Compound; Space group; Case; Method; Remark; Result
diamond cubic elemental silicon; No. 227; Pd_Si–H_i, net spin moment: 1 μB for charge 0, 0 μB for charge -1; DFT (r2SCAN); "the spin is unsure; one vibration describes it poorly; such barriers missed their lab check, and real ones can be far lower"; "E_b,n (classical, CC diagram, q = 0 before capture) 0.00 eV; Marcus barrier for electron capture in charge state 0 0.00 eV"
monoclinic ZrO2; P21/c; In on Zr's site, net spin 1 μB at charge 0 and 0 μB at charge -1; HISS; "the same atoms are lower as another defect; the host also self-traps holes; from an extrapolated curve; such barriers missed their lab check, and real ones can be far lower"; "classical hole capture barrier at charge -1 from the configuration coordinate diagram 0.01 eV; Marcus hole-capture barrier, q = -1 0.02 eV"
wurtzite gallium mononitride; -; point defect Pt_Ga, net spin moment: 2 μB for charge -1, 1 μB for charge -2; DD-r²SCAN; "the carrier changes its orbital on the way; such barriers missed their lab check, and real ones can be far lower"; "E_b,n (classical, CC diagram, q = -1 before capture) 0.07 eV; Marcus barrier for electron capture in charge state -1 0.06 eV; Marcus hole-capture barrier, q = -2 1.98 eV"
ordered Hf0.5Zr0.5O2; No. 7; point defect Co_Hf, total magnetic moment 4 μB for q = +1 and 5 μB for q = 0, metastable configuration at q = +1; DFT (r2SCAN); "the same atoms are lower as another defect; may be a broken-symmetry spin state; a lower electronic state was found; the spin is unsure; such barriers missed their lab check, and real ones can be far lower"; E_b,n (classical, CC diagram, q = +1 before capture) 2.38 eV
monoclinic hafnium(IV) oxide; No. 14; point defect Pd_Hf, net spin moment: 0 μB for charge -2, 1 μB for charge -3; hybrid DFT (HSE06); such barriers missed their lab check, and real ones can be far lower; "E_b,n (classical, CC diagram, q = -2 before capture) 0.00 eV; Marcus barrier for electron capture in charge state -2 0.00 eV"
zincblende Si0.5Ge0.5; No. 216; point defect Pt_Si, alloy with ordered site occupancy, spin-only moment 1 μ_B at charge state -1, 0 μ_B at charge state -2; DD-r²SCAN; "the same atoms are lower as another defect; the spin is unsure; from an extrapolated curve; such barriers missed their lab check, and real ones can be far lower"; classical hole capture barrier at charge -2 from the configuration coordinate diagram 1.42 eV
β-Si3N4; P63/m; O on N's site, on the N site with 3 Si neighbours at a mean 1.73 Å, net spin 0 μB at charge +1 and 1 μB at charge 0; HISS; "one charge is never the lowest (negative U); one vibration describes it poorly; from an extrapolated curve; such barriers missed their lab check, and real ones can be far lower"; "E_b,n (classical, CC diagram, q = +1 before capture) 0.34 eV; Marcus barrier for electron capture in charge state +1 0.09 eV; Marcus hole-capture barrier, q = 0 0.25 eV"
quartz (silicon(IV) oxide); No. 154; P_Si–V_O, total magnetic moment 1 μB for q = +2 and 0 μB for q = +1, metastable configuration at q = +1; DFT (r2SCAN); such barriers missed their lab check, and real ones can be far lower; E_b,n (classical, CC diagram, q = +2 before capture) 1.98 eV
β-gallium sesquioxide; No. 12; point defect N_O, on O bonded to 3 Ga at 1.91 Å on average, magnetization 1 μB per cell at charge +2 and 0 μB per cell at charge +1, not the lowest-energy form at charge +1; HISS; such barriers missed their lab check, and real ones can be far lower; "E_b,n (classical, CC diagram, q = +2 before capture) 0.17 eV; Marcus barrier for electron capture in charge state +2 0.05 eV"
InGaZnO4; P2/m; Ga on Zn's site next to a vacancy of O, with its cations ordered, on the O site with 3 In + 1 Zn neighbours at a mean 2.12 Å, net spin 1 μB at charge +2 and 0 μB at charge +1, in a metastable form at charge +1; DFT (r2SCAN); "one charge is never the lowest (negative U); the pair isn't bound at some charges; one vibration describes it poorly; such barriers missed their lab check, and real ones can be far lower"; classical hole capture barrier at charge +1 from the configuration coordinate diagram 0.02 eV
sapphire (aluminum(III) oxide); -; point defect Fe_Al, net spin moment: 4 μB for charge -1, 3 μB for charge -2; hybrid DFT (HSE06); such barriers missed their lab check, and real ones can be far lower; "E_b,n (classical, CC diagram, q = -1 before capture) 0.07 eV; Marcus barrier for electron capture in charge state -1 0.07 eV"
bixbyite diindium trioxide; -; point defect P_O, net spin moment: 1 μB for charge +2, 0 μB for charge +1; hybrid DFT (HSE06); "it has rearranged away from the named sites; one charge is never the lowest (negative U); such barriers missed their lab check, and real ones can be far lower"; "E_b,n (classical, CC diagram, q = +2 before capture) 0.01 eV; Marcus barrier for electron capture in charge state +2 0.02 eV"
α-germanium; -; point defect N_Ge, net spin moment: 0 μB for charge +1, 1 μB for charge 0; hybrid DFT (HSE06); "from an extrapolated curve; such barriers missed their lab check, and real ones can be far lower"; E_b,n (classical, CC diagram, q = +1 before capture) 2.01 eV
4H-carborundum; -; point defect Co_Si, hexagonal Si site, spin moment 1 μB in charge state 0 and 2 μB in charge state -1, metastable in charge state -1; DFT (r2SCAN); "from an extrapolated curve; such barriers missed their lab check, and real ones can be far lower"; "E_b,n (classical, CC diagram, q = 0 before capture) 0.74 eV; classical hole capture barrier at charge -1 from the configuration coordinate diagram 0.78 eV"
zincblende gallium monoarsenide; No. 216; vanadium at the Ga position, net spin moment: 2 μB for charge 0, 3 μB for charge -1; DFT (r2SCAN); "one charge would lose its carrier to a band; such barriers missed their lab check, and real ones can be far lower"; "E_b,n (classical, CC diagram, q = 0 before capture) 0.14 eV; Marcus barrier for electron capture in charge state 0 0.14 eV; classical hole capture barrier at charge -1 from the configuration coordinate diagram 1.56 eV; Marcus hole-capture barrier, q = -1 1.62 eV"
wurtzite zinc monoxide; -; point defect N_i, net spin moment: 0 μB for charge +3, 1 μB for charge +2; DFT (r2SCAN); "the same atoms are lower as another defect; a lower electronic state was found; one charge is never the lowest (negative U); one charge would lose its carrier to a band; from an extrapolated curve; such barriers missed their lab check, and real ones can be far lower"; "E_b,n (classical, CC diagram, q = +3 before capture) 0.01 eV; Marcus barrier for electron capture in charge state +3 0.02 eV; Marcus hole-capture barrier, q = +2 0.38 eV"